LAK ΔSCF on r2SCAN geometries gives an O atom (neighbours Ga at 1.85 Å (which has 4 O), In at 2.02 Å (5 O), In at 2.13 Å (5 O)) in a-InGaZnO4 (cooling rate 3 K/ps) (defect-free, quenched sample 8) (remark: not checked against measurements; a learned potential made the glass) an O 1s chemical shift in binding energy, referenced to the average of all O sites in the defect-free film of 0.35 eV.